DFT results

1. non-crystalline SrTiO3, reaction Ti-O + H2 → Ti-H + H-O of one molecule with one Ti-O bond, final state, representative 1.99 Å Ti–O bond, attacked Ti with 5 O neighbours, leaving O with 2 Ti + 2 Sr neighbours at 86°, 97°, 101° to the bond: r2SCAN+rVV10 (remark: a learned potential made the glass; other bonds change too; reducing the cations instead may be far more favourable) Ti(attacked)–O(leaving) distance 3.72 angstrom, d(Ti–H) between the attacked atom and the attacking atom from the molecule 1.84 angstrom, attacking hydrogen–transferred hydrogen separation 3.41 angstrom, leaving O–transferred H separation 0.99 angstrom
2. amorphous TiO2, reaction Ti-O + CH3OH → Ti-OCH3 + H-O of one molecule with one Ti-O bond, at one 2.08 Å bond picked for a low transition state, with the attacked Ti bonded to 5 O, and the leaving O to 2 Ti at an angle of 143° to the bond, with the molecule beside it, before it reacts: r2SCAN+rVV10 (remark: a learned potential made the glass) Ti(attacked)–O(leaving) distance 2.11 angstrom, distance between the attacked Ti and the O of the molecule 2.36 angstrom, interatomic distance between the reacting molecule's O and the migrating H 0.97 angstrom, leaving O–transferred H separation 2.08 angstrom